Calculated properties

[HSE06 on r2SCAN geometries] low-density a-InGaZnO4 (ρ = 4.75 g/cm³), O atom (bonded to 1 In and 2 Ga; 3.22 Å from the defect) at interstitial H (charge +1; as a hydroxyl; nearest metals Zn at 2.4 Å, In at 2.5 Å, Zn at 2.6 Å, Ga at 3.3 Å and Ga at 3.7 Å) (remark: such values missed their lab check; a learned potential made the glass): NQCC C_Q for ¹⁷O = -5.03 MHz
[HSE06 on r2SCAN geometries] amorphous In-Ga-Zn-O (In:Ga:Zn = 1:1:4), O atom (bonded to 1 Ga and 3 Zn; 2.85 Å from the defect) at an O vacancy (charge +2; the missing O was bonded to 1 In and 3 Zn; nearest metals Zn at 2.0 Å, Zn at 2.3 Å, In at 2.4 Å, Zn at 2.6 Å and Zn at 3.3 Å) (remark: such values missed their lab check; a learned potential made the glass): NQCC C_Q for ¹⁷O = -2.50 MHz